Computed values

r2SCAN on r2SCAN+rVV10 geometries gives a surface Rh atom (bonded to 9 Rh, and to Zn of the adsorbate; level with the adsorbate-free surface's top heavy atom; one of 3 alike) beside the adsorbed product of the step ZnEt2 → ZnEt* + Et* on clean Rh(111) surface (θ = 1.01 nm⁻²) (remark: the product may have lower forms) a ground-state q_Bader(Rh) of -0.12 e and a q_Bader(Rh) with the core hole (hole charge included) of -0.22 e.